Ge4SnSiN8 (R3m, rhombohedral)
functional: r2SCAN+D3(BJ)
remark: doubtful: it includes the strain energy of another functional's geometry
Ge2SiN4–Ge2SnN4 mixing energy (R3m endmembers as reference): 49.97 meV per atom